Calculated properties

The (101) surface of PtGaSi (P4/nmm) (10.1 Å film) was studied in r2SCAN+rVV10, where its work function equals 4.91 eV.
Within HISS, the (100) surface of V3C (Pmmn) (4.1 Å film) is found to have a work function of 4.43 eV.
Within r2SCAN meta-GGA, the monoclinic Y2PdGe (010) surface (No. 11) (12.8 Å slab) is found to have a work function of 3.34 eV.
The (110) surface of Fe2Pd3Au (P4/mmm) (7.7 Å film) was studied in DFT (PBEsol), where its work function equals 4.88 eV.
the tetragonal ScV2 (110) surface (No. 139) (9.0 Å slab) was studied in r2SCAN meta-GGA, where its work function equals 4.00 eV.
Within DFT (PBEsol), a (110) thin film of TiNbO4 (thickness ≈ 7 Å, indexed as {100} in the underlying tetragonal cell) is found to have a work function of 4.47 eV.
the rhombohedral LuLaO2 (11-20) surface (No. 166) (8.4 Å slab) was studied in WC, where its work function equals 2.10 eV.
Within HSE06 hybrid DFT, the (101) surface of Ag4Cu (P4/nmm) (11.3 Å film) (remark: doubtful) is found to have a work function of 4.11 eV.
Within optPBE-vdW, a (101) thin film of VCu2 (around 10 Å thick, {331} surface in the parent cubic setting, substitutional Au on the outermost Cu sites) is found to have a work function of 4.97 eV.
Within DFT (PBEsol), the trigonal SrHfB2C2 (11-20) surface (No. 164) (8.9 Å slab) is found to have a work function of 2.68 eV.
the tetragonal PdAg2 (001) surface (No. 139) (17.8 Å slab) was studied in r2SCAN meta-GGA (remark: doubtful), where its work function equals 4.30 eV.
The (10-10) surface of Sc3ZnN (R-3c) (5.3 Å film) was studied in HISS, where its work function equals 3.28 eV.
the cubic V2MoFe (110) surface (No. 225) (6.2 Å slab) was studied in HISS+SOC, where its work function equals 4.78 eV.
Within r2SCAN+D3(BJ), the trigonal Y3Sb2S (11-20) surface (No. 164) (12.5 Å slab) is found to have a work function of 3.53 eV.
Within DFT (PBEsol), the tetragonal Ru3Ir2NiAl2 (110) surface (No. 123) (7.7 Å slab) is found to have a work function of 5.09 eV.
Within DFT (PBEsol), the (010) surface of PbCuF4 (C2/m) (11.5 Å film) is found to have a work function of 6.83 eV.
Within r2SCAN meta-GGA, a P dopant on a Te site (P_Te) (site 4 of 4) in a sheet of ZrTiSe2Te2 (1 out of 12) is found to have a work function of 5.38 eV.
Within HSE06 hybrid DFT, the (100) surface of GaAlAs2 (Imm2) (3.7 Å film) (remark: doubtful: this k-mesh is coarse for a metal) is found to have a work function of 5.81 eV.
the tetragonal WCrB2 (110) surface (No. 109) (5.3 Å slab) was studied in HSE06 hybrid DFT, where its work function equals 4.83 eV.
the orthorhombic Ca2ScO3 (001) surface (No. 71) (9.9 Å slab) was studied in HSE03, where its work function equals 3.40 eV.
The (100) surface of ScSeS (P21) (3.7 Å film) was studied in DFT (PBEsol) (remark: doubtful: the cell's symmetry or starting geometry may have kept it from a lower structure), where its work function equals 4.50 eV.
Within r2SCAN meta-GGA, a (11-20) thin film of ZrAuGa (t ≈ 9 Å, outermost Au atoms replaced with Cu) is found to have a work function of 4.22 eV.
The (11-20) surface of NiAgCu5 (R3m) (5.2 Å film) was studied in r2SCAN+rVV10, where its work function equals 4.40 eV.
Within DFT (PBEsol), the orthorhombic La2Rh2Pd (100) surface (No. 71) (9.1 Å slab) is found to have a work function of 3.16 eV.
The (010) surface of Ba3CuIn (C2/m) (8.6 Å film) was studied in DFT (PBEsol), where its work function equals 2.21 eV.
Within DFT-LDA, the tetragonal LaRhGa (100) surface (No. 129) (10.7 Å slab) is found to have a work function of 3.45 eV.
the orthorhombic ZrIrGa2 (110) surface (No. 63) (7.7 Å slab) was studied in r2SCAN meta-GGA, where its work function equals 3.45 eV.
the tetragonal Y5CuGa4 (110) surface (No. 123) (7.4 Å slab) was studied in HSE06 hybrid DFT, where its work function equals 3.56 eV.
A nanosheet of monoclinic VNi2Te3 (No. 11) (1-layer slab) was studied in r2SCAN+D3(BJ), where its work function equals 4.69 eV.
Within r2SCAN+D3(BJ), the tetragonal CaLa2Cu2O6 (101) surface (No. 139) (3.7 Å slab) is found to have a work function of 4.94 eV.
the cubic SrCaPtAu (110) surface (No. 216) (10.2 Å slab) was studied in r2SCAN meta-GGA, where its work function equals 2.47 eV.
A sheet of Hf2STe3 (C2/m) (3 layers) was studied in DFT-LDA, where its work function equals 5.04 eV.